First-principles data

Calculations on CuZnV2O6 (space group #15) with r2SCAN+U yield an E_form of -2.0 eV per atom.